{"compound": "Ga3In2PAs4", "space_group": "Cm", "method": "DFT-PBEsol", "unit-cell edge length a [angstrom]": 7.093, "b-axis lattice constant [angstrom]": 4.095, "c-axis length [angstrom]": 16.91}
{"compound": "AlCu2Ni", "space_group": "P3m1", "method": "MACE-MPA-0 (machine-learned potential)", "E_f [eV per atom]": -0.1}
{"compound": "GaInN2", "space_group": "P3m1", "method": "DFT-PBEsol", "unit-cell edge length a [angstrom]": 3.354, "c-axis length [angstrom]": 5.501, "crystal density [g/cm3]": 6.586, "⟨d_NN⟩ [angstrom]": 1.993, "minimum atomic pair distance r_min [angstrom]": 1.923}
{"compound": "InP", "system": "(110) surface plane, 12.5-Å-thick slab", "method": "DFT (LDA)", "remark": "doubtful: it includes the strain energy of another functional's geometry", "specific surface energy [J/m2]": 0.8, "experiment": "surface energy 0.86 J/m² ((110) face, fracture surface energy)"}
{"compound": "Sn3Si5C4Ge4", "space_group": "P3m1", "system": "neutral Ge vacancy (site 4 of 4), pure-element reservoirs, 48-atom supercell", "method": "TPSS", "remark": "doubtful: it includes the strain energy of another functional's geometry", "formation energy [eV]": -2.1}
{"compound": "CoAl", "space_group": "R-3m", "system": "Fe substituting for Co, 1 in 16", "method": "DFT-PBEsol", "density of states N(E) averaged over approximately E_F ± 0.4 eV [states/eV per atom]": 0.923, "degree of spin polarisation around E_F [%]": -29.40, "cell spin magnetic moment [μB]": 11.06, "maximum site-projected spin moment [μB]": 2.009}
{"compound": "ZnCdSSe", "space_group": "R3m", "method": "PBEsol+D3(BJ)", "remark": "doubtful: it includes the strain energy of another functional's geometry", "E_f [eV per atom]": -0.6}
{"compound": "Cu3Co", "space_group": "C2/c", "system": "(001) surface plane, 7.0-Å-thick slab", "method": "DFT-PBE", "remark": "doubtful: it includes the strain energy of another functional's geometry", "specific surface energy [J/m2]": 2.1}